Calculated properties

Calculations on diffusive transport of carbon along the Cu(111)/TiN(111) coincidence interface (TiN terminated by N) (4:3 coincidence cell, rotation angle 30°, TiN strained by -2.4% and -2.4%) with r2SCAN meta-GGA (remark: this method missed its lab check; an idealized interface) yield a solute segregation energy from the preferred site in bulk copper (negative for binding) of -0.05 eV.

With DFT (PBEsol), we obtain for N diffusion along the Σ13 (320)[001] symmetric tilt grain boundary in fcc Cu (remark: the same calculation in r2SCAN missed its lab check) a solute segregation energy from the preferred site in bulk copper (negative for binding) of -0.79 eV.